{"formula": "BaMn2Bi2", "sg": "I4/mmm", "case": "at p = 0.5 GPa", "xc": "PBEsol", "lowest zone-center optical phonon frequency (negative if imaginary) [cm^-1]": 45.62}
{"formula": "ZrCu2Ga", "sg": "Fm-3m", "case": "uniaxial strain ε = -0.75% along [111]", "xc": "SevenNet-0 (machine-learned potential)", "remark": "without LO-TO splitting", "maximum zone-center phonon frequency (no LO-TO splitting) [cm^-1]": 175}
{"formula": "TiSn3O8", "sg": "C222", "xc": "r2SCAN", "cell volume per atom [A^3/atom]": 13.1}
{"formula": "Zn3ScS4", "sg": "Cmmm", "case": "keeping the Mg3ScS4 lattice", "xc": "PBEsol", "electronic density of states near the Fermi level (within about 0.2 eV) [states/eV per atom]": 0.371}
{"formula": "Zr3CuZn2", "sg": "P4/mmm", "xc": "HSE06", "ΔEf [eV per atom]": -0.21}
{"formula": "Sc4InN2S", "sg": "P-6m2", "xc": "PET-MAD-S 1.6 (machine-learned potential)", "lowest zone-center optical phonon frequency (negative if imaginary) [cm^-1]": 81.14}
{"formula": "Ga7As6P", "sg": "I-4m2", "xc": "LDA", "electron band mass [m_0]": 0.03}
{"formula": "AgTlTe", "sg": "P4/nmm", "xc": "WC", "remark": "doubtful: it includes the strain energy of another functional's geometry", "total energy with respect to the Pnma structure [meV/atom]": 4.78}